Simulation summary

H at an interstitial site in amorphous InGaZnO4 formed by cooling at 3 K/ps, 168-atom model no. 7 by DD-PBE0 (remark: a learned potential made the glass; not checked against measurements) => charge transition level ε(+1/-1) below the CBM using the lowest-energy site of each charge state (-1 state restricted to the hydride) -0.33 eV, E_C − ε(+1/-1) with each charge state at its lowest-energy site -0.07 eV